## bare Ru(0001), reaction Si(OH)(OtBu)3 → Si(OH)(OtBu)2* + OtBu* (Si(OH)(OtBu)3 = tris(tert-butoxy)(hydroxy)silane) at a full inhibitor layer of butanethiol (bound by BuSH → C4H9S* + ½ H2; 5.7 per nm²), less one molecule per cell,, 1.57 nm² cell, gas at 10 Pa
transition-state theory on optB88-vdW//r2SCAN+rVV10 results
remark: not checked against measurements; from a constrained structure, not a true saddle; with estimated vibrations
log k (base 10, k in s⁻¹) for the surface reaction from the adsorbed state at 250 °C: -55.5

## amorphous HfO$_{2}$ with 6.7×10¹⁴ OH/cm², reaction OctPO3H2 → C8H18O3P* + H* (by O-H scission; OctPO3H2 = octylphosphonic acid), 2.39 nm² cell, gas at 10 Pa
transition-state theory on HSE06-D3(BJ)//r2SCAN+rVV10 results
remark: r2SCAN+rVV10 missed its lab check on sticking probabilities; a lower path may exist; one patch of a glass that a learned potential made; with estimated vibrations
log k (base 10, k in s⁻¹) for the surface reaction from the adsorbed state at 250 °C: 12.9

## amorphous SiO$_{2}$ with 4.1×10¹⁴ OH/cm², reaction O-[C3H9Si]* + LaCp3 → O-La(C5H5)2* + [C3H9Si]C5H5 (LaCp3 = tris(cyclopentadienyl)lanthanum) at a full inhibitor layer of (dimethylamino)trimethylsilane (bound by SiMe3(NMe2) + H* → SiC3H9* + C2H7N; 2.8 per nm²), 1.45 nm² cell, gas at 10 Pa
transition-state theory on optB88-vdW//r2SCAN+rVV10 results
remark: not checked against measurements; a higher saddle may lie on the way; from a constrained structure, not a true saddle; one patch of a glass that a learned potential made; the slab has a lower form; the true top may be higher; with estimated vibrations
log k (base 10, k in s⁻¹) for the surface reaction from the adsorbed state at 250 °C: -11.5
log10(k_−1/s⁻¹) for the reverse step at 250 °C: 3.6
log10 of the reaction probability at 250 °C: -19.5

## bare W(110), reaction [C4H9S]* + AlEt3 → Et* + [C4H9S]AlEt2 (AlEt3 = triethylaluminium) at a full inhibitor layer of butanethiol (bound by BuSH → C4H9S* + ½ H2; 6.1 per nm²), less one molecule per cell,, 1.48 nm² cell, gas at 10 Pa
transition-state theory on optB88-vdW//r2SCAN+rVV10 results
remark: not checked against measurements; from a constrained structure, not a true saddle; its electronic state is in doubt; the reference layer relaxed to a lower form; with estimated vibrations
log k (base 10, k in s⁻¹) for the surface reaction from the adsorbed state at 250 °C: -4.0

## bare TiN(100) slab, reaction Ru(chd)(CO)3 → C9H7O3Ru* + H* (by C-H scission, on the surface's metal atoms; Ru(chd)(CO)3 = tricarbonyl(1,3-cyclohexadiene)ruthenium) at a full inhibitor layer of aniline (bound by aniline → C6H6N* + ½ H2; 4.5 per nm²), 1.78 nm² cell, gas at 10 Pa
transition-state theory on rev-vdW-DF2//r2SCAN+rVV10 results
remark: not checked against measurements; from a constrained structure, not a true saddle; with estimated vibrations
log k (base 10, k in s⁻¹) for the surface reaction from the adsorbed state at 250 °C: -34.7

## (0001) face of 4H-SiC with a single hydrogen atom on every outermost silicon, reaction Si-H* + HfCp(NMe2)3 → Si-NMe2* + HfH(C5H5)(NMe2)2 (HfCp(NMe2)3 = (cyclopentadienyl)tris(dimethylamido)hafnium), 0.98 nm² cell, gas at 10 Pa
transition-state theory on optB88-vdW//r2SCAN+rVV10 results
remark: r2SCAN+rVV10 missed its lab check on sticking probabilities; on the hexagonally stacked one of this polytype's two terraces; with estimated vibrations
log k (base 10, k in s⁻¹) for the surface reaction from the adsorbed state at 250 °C: -18.1

## amorphous MoO$_{3}$ with 4.1 × 10¹⁴ OH/cm² (model of Mo native oxide), reaction Hf(MeCp)2Me2 → Hf(MeCp)2Me* + Me* (Hf(MeCp)2Me2 = dimethylbis(methylcyclopentadienyl)hafnium), 1.46 nm² cell, gas at 10 Pa
transition-state theory on optB88-vdW//r2SCAN+rVV10 results
remark: r2SCAN+rVV10 missed its lab check on sticking probabilities; an upper limit; from a constrained structure, not a true saddle; one patch of a glass that a learned potential made; with estimated vibrations
log k (base 10, k in s⁻¹) for the surface reaction from the adsorbed state at 250 °C: 3.4

## bare platinum(111), reaction HfCp(NMe2)3 → Hf(C5H5)(NMe2)2* + NMe2* (HfCp(NMe2)3 = (cyclopentadienyl)tris(dimethylamido)hafnium), 1.07 nm² cell, gas at 10 Pa
transition-state theory on rev-vdW-DF2//r2SCAN+rVV10 results
remark: this method missed its lab check on sticking probabilities; crowded by its periodic images; its electronic state is in doubt; other bonds change too; the saddle covers only part of the step; the saddle may be that of another motion
log k (base 10, k in s⁻¹) for the surface reaction from the adsorbed state at 250 °C: 9.7

## amorphous Si$_{3}$N$_{4}$ with surface densities of 4.3 NH$_{2}$ and 4.3 NH per nm², reaction [C9H21NO3Si]H* + Ru(EtCp)2 → [C9H21NO3Si]Ru(EtCp)* + EtCpH (Ru(EtCp)2 = bis(ethylcyclopentadienyl)ruthenium) at a full inhibitor layer of (3-aminopropyl)triethoxysilane (bound by APTES → SiC9H22NO3* + H*; 1.7 per nm²), 1.16 nm² cell, gas at 10 Pa
transition-state theory on rev-vdW-DF2//r2SCAN+rVV10 results
remark: not checked against measurements; a spectator ligand has slipped on or left its metal; an unconfirmed saddle; its edge-sharing tetrahedra may be unusually reactive; one patch of a glass that a learned potential made; the reference layer relaxed to a lower form; the slab has a lower form; with estimated vibrations
log k (base 10, k in s⁻¹) for the surface reaction from the adsorbed state at 250 °C: -20.0

## H–Si(110) (every top-layer Si singly H-terminated), reaction Si-H* + HfCl4 → Si-HfCl3* + HCl, 1.25 nm² cell, gas at 10 Pa
transition-state theory on optB88-vdW//r2SCAN+rVV10 results
remark: r2SCAN+rVV10 missed its lab check on sticking probabilities; with estimated vibrations
log k (base 10, k in s⁻¹) for the surface reaction from the adsorbed state at 250 °C: -8.5

## bare Mo(110), reaction MoO2Cl2 → MoO2Cl* + Cl* at a full inhibitor layer of hexanethiol (bound by HexSH → C6H13S* + ½ H2; 5.9 per nm²), less one molecule per cell,, 1.54 nm² cell, gas at 10 Pa
transition-state theory on rev-vdW-DF2//r2SCAN+rVV10 results
remark: not checked against measurements; from a constrained structure, not a true saddle; the adsorbed precursor is ionized, so this holds only at about one per cell; the inhibitors move aside, over an unknown barrier; the rate leaves out the wait in a deeper state, so may be far too fast; the reference layer relaxed to a lower form; the top may be a constrained point on the way into the layer; with estimated vibrations
log k (base 10, k in s⁻¹) for the surface reaction from the adsorbed state at 400 °C: 6.4

## bare copper(111), reaction SiMe2Cl2 → SiMe2Cl* + Cl* (SiMe2Cl2 = dichlorodimethylsilane), 0.88 nm² cell, gas at 10 Pa
transition-state theory on rev-vdW-DF2//r2SCAN+rVV10 results
remark: this method missed its lab check on sticking probabilities
log k (base 10, k in s⁻¹) for the surface reaction from the adsorbed state at 250 °C: 3.6

## bare Co(0001), reaction MoCl5 → MoCl4* + Cl* at a full inhibitor layer of trimethoxy(propyl)silane (bound by Si(nPr)(OMe)3 → SiC6H15O3* + ½ H2; 1.4 per nm²), less one molecule per cell,, 1.47 nm² cell, gas at 10 Pa
transition-state theory on rev-vdW-DF2//r2SCAN+rVV10 results
remark: not checked against measurements; an unconfirmed saddle; its electronic state is in doubt; with estimated vibrations
log k (base 10, k in s⁻¹) for the surface reaction from the adsorbed state at 400 °C: 11.1

## amorphous Al$_{2}$O$_{3}$ with 7.2×10¹⁴ OH/cm², reaction [C6H6N]* + MoO2Br2 → Br* + [C6H6N]MoO2Br at a full inhibitor layer of aniline (bound by aniline + OH* → C6H6N* + H2O; 4.5 per nm²), 1.11 nm² cell, gas at 10 Pa
transition-state theory on HSE06-D3(BJ)//r2SCAN+rVV10 results
remark: not checked against measurements; from a constrained structure, not a true saddle; one patch of a glass that a learned potential made; the slab has a lower form; the top may be a constrained point on the way into the layer; with estimated vibrations
log k (base 10, k in s⁻¹) for the surface reaction from the adsorbed state at 400 °C: 1.1